## HfO₂, tetragonal, S.G. P42/nmc, 6.25% of cation sites occupied by Ti, in-plane lattice fixed to the polar phase's (001) plane at -3% biaxial strain, most stable orientation of this phase, one Hf₃₀Ti₂O₆₄ special quasirandom structure
r2SCAN+rVV10 results
remark: the tetragonal cell is distorted, and is tetragonal only on average
effective coordination number of Ti: 4.8
mean bond length of Ti: 1.898 Å
effective coordination number of Hf: 6.4
mean bond length of Hf: 2.102 Å
effective coordination number of O: 3.1
mean bond length of O: 2.088 Å

## gaseous SbH2(NCO)⁻, doublet, anion of: dihydrido(isocyanato)antimony
ωB97X-D3(BJ) results
Sb-H distance (center to ligand): 1.704 Å
Sb-N distance: 2.660 Å
H-Sb-H angle: 93 degrees
H-Sb-N angle: 82 degrees

## short-circuited metal-insulator-metal stack (metal: Ir(110), insulator: wurtzite AlN(0001)), MFM stack with abrupt interfaces, single-domain FE of 8 cation layers, FCC iridium strained to the FE lattice, first layer at the contact with P directed away from the metal
r2SCAN+rVV10 results
remark: not checked against measurements
mean cation Bader charge in cation plane 7: 2.40 e
mean cation Bader charge in cation plane 8: 2.33 e

## polar orthorhombic (Pca21) Hf0.5Zr0.5O2 with Er on 6.25% of the cation sites and compensating vacancies on 1.56% of the O sites, (111) film at 0% biaxial strain, one quasi-random Hf15Zr15Er2O63 cell
r2SCAN+rVV10 results
remark: not checked against measurements; 4f levels left out
calculated band gap (counting any defect levels): 3.78 eV

## gaseous IrF(NH2)⁻, triplet, anion of: amidofluoroiridium
ωB97X-D3(BJ) results
Ir-F distance: 1.956 Å
Ir-N distance: 1.954 Å
F-Ir-N angle: 175 degrees

## InGaZnO₄ quenched into the amorphous state at 270 K ps⁻¹, In atom (neighbours O at 2.04, 2.09 and 2.30 Å; nearest metal Zn at 3.12 Å; 2.88 Å from the defect) with the most spin in its sphere at an O vacancy holding one H (charge 0; as H on metal; the missing O was bonded to 1 In, 1 Ga and 2 Zn; nearest metals Ga at 1.9 Å, Zn at 2.4 Å, Zn at 2.5 Å, In at 2.9 Å and Ga at 3.4 Å)
r2SCAN meta-GGA results
remark: not checked against measurements; a learned potential made the glass; this method's Ga and In couplings were 30 to 70% too small in two measured radicals; the isotropic part lacks core polarization; this form is never the stable one in HSE06
isotropic ¹¹⁵In hyperfine coupling: 6217 MHz
principal ¹¹⁵In hyperfine value (smallest in size): 6114 MHz
principal ¹¹⁵In hyperfine value (middle in size): 6115 MHz
principal ¹¹⁵In hyperfine value (largest in size): 6424 MHz

## gaseous MoS, name: molybdenum monosulfide
B2GP-PLYP-D3(BJ)//ωB97X-D3(BJ) results
remark: not checked against measurements; spin-contaminated
adiabatic ionization energy: 7.32 eV
anion vertical detachment energy: 1.67 eV

## the reaction SiH(CH3)3* → Si(CH3)3* + H* on Cu(111)
RPBE//rev-vdW-DF2 results
remark: not checked against measurements
reaction energy (each species adsorbed separately): 0.16 eV

## MoF₆* + B* → MoF₅* + BF* step on the (110) surface of Mo
r2SCAN+rVV10//rev-vdW-DF2 results
remark: this method puts whole depositions too far uphill; an adsorbed state has a lower form, perhaps behind a barrier
reaction energy (each species adsorbed separately): -2.12 eV

## gas-phase dissociation WCl5(NHMe2) → WCl4(NHMe2) + Cl
B2GP-PLYP-D3(BJ)//ωB97X-D3(BJ) results
remark: not checked against measurements
bond dissociation energy at 0 K: 2.84 eV

## polar orthorhombic (Pca21) Hf0.5Zr0.5O2 with Y on 12.5% of the cation sites and compensating vacancies on 3.12% of the O sites, (001) film at +2% biaxial strain, one quasi-random Hf14Zr14Y4O62 cell
r2SCAN+rVV10 results
effective coordination number of Y: 6.7
mean bond length of Y: 2.304 Å
effective coordination number of Hf: 6.4
mean bond length of Hf: 2.132 Å
effective coordination number of Zr: 6.4
mean bond length of Zr: 2.152 Å

## loss of one H atom from adsorbed CHNC to the Co(0001) surface, leaving CNC* and H*
optB88-vdW//rev-vdW-DF2 results
remark: the same calculation in rev-vdW-DF2 missed its lab check
activation barrier from the adsorbed reactant: 0.70 eV

## hydroxylated wurtzite ZnO(0001), with 5.6 bridging OH per nm², C atom (in C2H5S; bonded to 3 H and C) of the adsorbed product of the step OH* + EtSH → SEt* + H2O, coverage 0.92 per nm²
r2SCAN+rVV10 results
remark: the slab has an unscreened polarization field; the product may have lower forms
bond length C-H: 1.09 Å
bond length C-C: 1.52 Å
height above the adsorbate-free surface's top heavy atom: 2.3 Å

## the gas-phase dissociation Nb(O)Me⁻ → NbO + CH3⁻
ωB97M-V//ωB97X-D3(BJ) results
remark: not checked against measurements; a ground state's spin is unsure
dissociation energy at 0 K: 3.56 eV

## adsorbate-free Ru(0001), surface Ru atom (bonded to 9 Ru, and to C and Co of the adsorbate; level with the adsorbate-free surface's top heavy atom; one of 2 alike) beside reacted CoCp(CO)2 (split into C6H5CoO (on Ru) and CO (on Ru)), adsorbed at an areal density of 0.99/nm²
RPBE ΔSCF on r2SCAN+rVV10 geometries results
remark: its lab check passed, but had no case like this; other products may be lower
core-level Ru 3d5/2 binding energy (from the Fermi level, calibrated to one measured line): 279.71 eV
core-level Ru 3d5/2 binding-energy shift (relative to the substrate's own line): -0.28 eV

## clean tungsten (110) surface, Mo(CO)6 adsorbed on a full inhibitor layer of 2,2,6,6-tetramethyl-3,5-heptanedione (enol) (bound by Hthd → C11H19O2* + ½ H2; 1.3 per nm²), in-plane cell area 1.48 nm²
transition-state theory on optB88-vdW//r2SCAN+rVV10 results
remark: not checked against measurements; it binds more strongly between the inhibitors; its electronic state is in doubt; with estimated vibrations
Arrhenius activation energy of molecular desorption (250 °C): 0.55 eV
log10 of the rate constant of molecular desorption in s⁻¹ (150 °C): 9.8
log10 of the rate constant of molecular desorption in s⁻¹ (250 °C): 11.1
log10 of the rate constant of molecular desorption in s⁻¹ (350 °C): 11.9

## amorphous multicomponent oxide with In, Ga and Zn cations in a mole ratio of 3:1:2, Ga atom (bonded to 4 O; 2.92 Å from the defect) at interstitial H (charge -1; as a hydroxyl; nearest metals In at 2.7 Å, In at 2.8 Å, In at 2.8 Å, Ga at 2.9 Å and Zn at 3.3 Å)
HSE06 on r2SCAN geometries results
remark: such values missed their lab check; a learned potential made the glass; it may ionize in a larger cell; metals trap two of the electrons, and in HSE06 such forms are almost never as stable as charge +1
quadrupole coupling C_Q of ⁷¹Ga: 9.8 MHz

## Co-substituted polar orthorhombic HfO₂ with Co on 6.25% of cation sites and 3.12% of the O sites vacant to compensate it, stress-free, one Hf₃₀Co₂O₆₂ SQS, most favourable unconstrained ferroelectric reversal path identified in a cell of 32 f.u.
r2SCAN+rVV10 results
volume per cation site (at the transition state): 32.78 Å³
calculated band gap (at the transition state): 2.00 eV

## the gas-phase dissociative electron attachment e⁻ + ReS → Re + S⁻
r2SCAN-D4//ωB97X-D3(BJ) results
remark: not checked against measurements; a ground state's spin is unsure
thermochemical threshold energy at 0 K: 2.40 eV

## corundum (Al₂O₃), Irᵢ, total spin moment of 0 μB in the +3 charge state and 1 μB in the +2 charge state, with a metastable structure in the +2 charge state
r2SCAN meta-GGA results
remark: the same atoms are lower as another defect
mass-weighted displacement ΔQ between the charge states (+3/+2): 2.06 amu^½ Å
largest displacement of an atom between the charge states (+3/+2): 0.24 Å

## Si₃N₄ on (1-100)-oriented GaN, Si atom (bonded to 1 H at 1.46 Å and 3 N at 1.74 to 1.79 Å; 5.0 Å into the amorphous Si3N4 from the interface) in a stack
HSE06 ΔSCF results
remark: atoms' shifts narrowly missed their lab check; one small model of the interface; the frozen core made Si's shifts 12% too large in test molecules
core-level Si 2p binding-energy shift (relative to the mean line inside the amorphous Si3N4): -0.25 eV

## amorphous multicomponent oxide with In, Ga and Zn cations in a mole ratio of 4:2:3, O atom (of a hydroxyl; neighbours In at 2.14 Å (which has 5 O), In at 2.22 Å (6 O); H at 0.974 Å; 0.97 Å from the defect) at interstitial H (charge -1; as a hydroxyl; nearest metals In at 2.6 Å, In at 2.7 Å, In at 3.0 Å, Zn at 3.0 Å and In at 3.2 Å)
r2SCAN ΔSCF results
remark: a learned potential made the glass; metals trap two of the electrons, and in HSE06 such forms are almost never as stable as charge +1; without the cell's charged background, about 0.2 eV higher per unit of positive charge
core-level O 1s binding-energy shift (relative to its element's mean in the defect-free film): 1.12 eV

## Zn₀.₆₇Mg₀.₃₃O in the NaCl (B1) structure with 4.17% yttrium on the metal sites and compensating metal vacancies on 2.08% of them, σ = 0, single SQS configuration, Zn₂₉Mg₁₆Y₂O₄₈
HSE06 on r2SCAN+rVV10 geometries results
remark: this method missed its lab check
calculated band gap (counting any defect levels): 3.53 eV

## Cr(CO)₆ adsorbed on a bare RuAl(110) slab, not dissociated, surface concentration 1.00E14 cm-2
rev-vdW-DF2 results
remark: the same calculation in r2SCAN+rVV10 missed its lab check; at best metastable, as a reacted form is lower in r2SCAN+rVV10
adsorption energy (negative if bound): -3.00 eV